DFT results

* corundum (alumina), H interstitial defect adjacent to substitutional C on the O site, charge 0, C1 symmetry, atom: the defect's H, with 1 C and 1 Al as neighbours: r²SCAN C–H–Al bond angle 79 deg